Within DFT (PBEsol), B2PrRe2 (Fddd, #70) is found to have an isochoric thermal pressure coefficient γV at 300 K calculated with PBEsol of 2.90 MPa/K and an abs(mean αL) (PBEsol, 300 K) of 5.0 ppm/K. KTe3 (Amm2, #38) was studied in r2SCAN+rVV10, where its net magnetic moment μ equals 0.00 μ_B/atom.